We ran r2SCAN on OsO2 (osmium dioxide) in Pbcn, orthorhombic and found that its energy of formation is -1.01 eV per atom. In the lab, OsO2 (P42/mnm) shows a formation enthalpy of -70.4 kcal/mol (298 K). When Y9Sn4Se10 in C2/m, monoclinic is calculated with r2SCAN, from the optical spectrum, the plasma energy of the free electrons is 3.66 eV. When TiFe3Si2 in P-3m1, trigonal is calculated with r2SCAN, the energy of formation is -0.45 eV per atom. We ran r2SCAN+rVV10 on AgCu2TaS4 in P-42m and found that its volume is 22.3 Å³ per atom.